Calculated properties

crystal, space group, method, result, expt.
Be5PdTe6, P42/mmc, DFT-r2SCAN, density ρ 5.44 g/cc; formation energy with respect to competing phases 23 meV/atom; atomization energy per atom 3.49 eV per atom, -
monoclinic ScGdK2S4, "P2/m, #10", DFT-r2SCAN, density ρ 3.43 g/cc; formation energy with respect to competing phases 17 meV/atom; atomization energy per atom 4.76 eV per atom, -
cubic CoSi3, "Im-3, #204", DFT-r2SCAN, density ρ 3.69 g/cc; formation energy with respect to competing phases 568 meV/atom; atomization energy per atom 4.42 eV per atom; DOS(EF) 0.53 per eV per atom, -
Heusler Ru2TiSn, Fm-3m, DFT-r2SCAN, density ρ 10.02 g/cc; formation energy with respect to competing phases -137 meV/atom; atomization energy per atom 5.78 eV per atom, -
triclinic Ga4AuAg3Te8, "P1, #1", r²SCAN+rVV10, density ρ 6.30 g/cc; formation energy with respect to competing phases 16 meV/atom; atomization energy per atom 3.12 eV per atom, -
rhombohedral Al3Se4, "R-3m, #166", r²SCAN+rVV10, density ρ 4.46 g/cc; formation energy with respect to competing phases 122 meV/atom; atomization energy per atom 3.98 eV per atom; DOS(EF) 0.16 per eV per atom, -
cubic ScK8S4, "F-43m, #216", r²SCAN+rVV10, density ρ 1.52 g/cc; formation energy with respect to competing phases 122 meV/atom; atomization energy per atom 2.93 eV per atom; DOS(EF) 0.16 per eV per atom, -
tetragonal BePt5Rh2TiSi, "I4mm, #107", DFT-r2SCAN, density ρ 14.56 g/cc; formation energy with respect to competing phases 73 meV/atom; atomization energy per atom 5.95 eV per atom; DOS(EF) 0.45 per eV per atom, -
SiO2, P6222, DFT-r2SCAN, density ρ 2.44 g/cc; formation energy with respect to competing phases 10 meV/atom; atomization energy per atom 6.46 eV per atom, "density 2533 kg/m³ (β-quartz, high-temperature phase), cohesive energy 1859 kJ/mol (β-quartz, 873 K, enthalpy of atomisation from thermochemical data)"
orthorhombic Ni2CoSi6, "Immm, #71", DFT-r2SCAN, density ρ 5.01 g/cc; formation energy with respect to competing phases -16 meV/atom; atomization energy per atom 5.09 eV per atom; DOS(EF) 0.12 per eV per atom, -
rhombohedral VMg3O4, "R-3m, #166", r²SCAN+U, density ρ 4.12 g/cc; formation energy with respect to competing phases 0 meV/atom, -
tetragonal Ti2PbSrO6, "I4mm, #107", r²SCAN+rVV10, density ρ 6.67 g/cc; formation energy with respect to competing phases 6 meV/atom; atomization energy per atom 6.26 eV per atom, -
orthorhombic Sn2O9P2, "Pnma, #62", DFT-r2SCAN, density ρ 3.98 g/cc; formation energy with respect to competing phases 74 meV/atom; atomization energy per atom 5.07 eV per atom, -
trigonal MoB3As5, "P3m1, #156", DFT-r2SCAN, density ρ 6.03 g/cc; atomization energy per atom 4.41 eV per atom; DOS(EF) 0.052 per eV per atom, -
Ti4SiC3, P63/mmc, DFT-r2SCAN, density ρ 4.59 g/cc; formation energy with respect to competing phases -2 meV/atom; atomization energy per atom 6.72 eV per atom; DOS(EF) 0.35 per eV per atom, density 4.59 g/cm³ (theoretical density from lattice parameters)
zinc silicate phase II, -, DFT-r2SCAN, density ρ 4.67 g/cc; formation energy with respect to competing phases 16 meV/atom; atomization energy per atom 4.96 eV per atom, "Zn2SiO4 (willemite, R-3): density 3.9 g/cm³"
orthorhombic Ti2SrO5, "Cmmm, #65", DFT-r2SCAN, density ρ 4.75 g/cc; formation energy with respect to competing phases 68 meV/atom; atomization energy per atom 6.51 eV per atom, -
monoclinic RhOs3SrB4, "P2, #3", DFT-r2SCAN, density ρ 11.54 g/cc; formation energy with respect to competing phases 35 meV/atom; atomization energy per atom 6.58 eV per atom; DOS(EF) 0.48 per eV per atom, -
tetragonal TiSiAs, "P4/nmm, #129", DFT-r2SCAN, density ρ 5.32 g/cc; formation energy with respect to competing phases 50 meV/atom; atomization energy per atom 4.73 eV per atom; DOS(EF) 0.35 per eV per atom, -
cubic MgLu3As3Te, "I-43m, #217", DFT-r2SCAN, density ρ 7.86 g/cc; formation energy with respect to competing phases 71 meV/atom; atomization energy per atom 4.66 eV per atom, -
tetragonal lanthanum nickel borocarbide, "I4/mmm, #139", DFT-r2SCAN, density ρ 6.90 g/cc; formation energy with respect to competing phases 3 meV/atom; atomization energy per atom 6.01 eV per atom; DOS(EF) 0.36 per eV per atom, -
tetragonal Sn2Ru4NbY, "P4/mmm, #123", DFT-r2SCAN, density ρ 10.17 g/cc; atomization energy per atom 5.73 eV per atom; DOS(EF) 0.014 per eV per atom, -
triclinic W2V2O11, "P-1, #2", DFT-r2SCAN, density ρ 5.51 g/cc; formation energy with respect to competing phases 21 meV/atom; atomization energy per atom 6.14 eV per atom, -
rhombohedral BaZn2As2O8, "R-3, #148", DFT-r2SCAN, density ρ 5.32 g/cc; formation energy with respect to competing phases 13 meV/atom; atomization energy per atom 4.45 eV per atom, -
trigonal Mo2HgTe4, "P-3m1, #164", r²SCAN+rVV10, density ρ 8.01 g/cc; formation energy with respect to competing phases 21 meV/atom; atomization energy per atom 3.46 eV per atom, -
tetragonal Sn4CaTe5, "I4/mmm, #139", r²SCAN+rVV10, density ρ 6.00 g/cc; formation energy with respect to competing phases 10 meV/atom; atomization energy per atom 3.46 eV per atom, -
rhombohedral In2CuAgS4, "R3m, #160", DFT-r2SCAN, density ρ 5.59 g/cc; formation energy with respect to competing phases 72 meV/atom; atomization energy per atom 3.46 eV per atom, -
orthorhombic PbRb2Cl2F2, "Pnma, #62", r²SCAN+rVV10, density ρ 4.37 g/cc; atomization energy per atom 3.69 eV per atom, -
rhombohedral Sb, R-3m, optB86b-vdW, density ρ 6.52 g/cc; formation energy with respect to competing phases 0 meV/atom; DOS(EF) 0.06 per eV per atom, density 6.62 g/cm³ (as-cast)
trigonal Bi2SnCo3Zr3Li, "P3m1, #156", r²SCAN+rVV10, density ρ 9.28 g/cc; atomization energy per atom 4.75 eV per atom, -
Ga8Te7Se5, P1, r²SCAN+rVV10, density ρ 5.34 g/cc; atomization energy per atom 3.27 eV per atom, -
K4ZnMnV4O14, C2/m, r²SCAN+U, density ρ 2.90 g/cc; formation energy with respect to competing phases 59 meV/atom, -